DFT results

formula & space group & expt. & theory & total magnetic moment per atom [μB/atom] \\
\hline
Fe$_3$C & R$\bar{3}$c, #167 & Fe3C (cementite, Pnma): saturation moment per atom 1.2 μB (291 K, average per Fe atom at 18 C) & r2SCAN meta-GGA & 1.74 \\
K$_2$Zn$_2$CrSe$_4$ & C2/m, #12 & - & r2SCAN+rVV10 & 0.00 \\
AgCu2TeO6 & C2/c & - & r2SCAN meta-GGA & 0.00 \\
PuHCl & R$\bar{3}$m, #166 & - & r2SCAN+rVV10 & 0.00 \\
Zr$_6$FeZn & I4/mmm, #139 & - & r2SCAN meta-GGA & 0.00 \\
PaH2I2 & R-3m & - & r2SCAN+rVV10 & 0.20 \\
KNaRuF6 & P-31c & - & r2SCAN meta-GGA & 0.22 \\
BaUTe$_4$ & C2/m, #12 & - & r2SCAN+rVV10 & 0.38 \\
Rh$_5$Pt$_4$ & I4/mmm, #139 & - & r2SCAN meta-GGA & 0.36 \\
PbZnCoF$_6$ & P$\bar{3}$1c, #163 & - & r2SCAN+U & 0.33 \\
MnScIrO6 & P-31c & - & r2SCAN+U & 0.11 \\
Hf5Mn4Ir & P4/mmm & - & r2SCAN meta-GGA & 0.00 \\
VO(HPO4)·4H2O & P-1 & - & r2SCAN+U+rVV10 & 0.05 \\
VFeCo$_2$ & P4/mmm, #123 & - & r2SCAN meta-GGA & 0.71 \\
KPuO3 & Pm-3m & - & r2SCAN+U & 0.00 \\
Ca$_{12}$AuZn$_6$ & Im$\bar{3}$, #204 & - & r2SCAN meta-GGA & 0.03 \\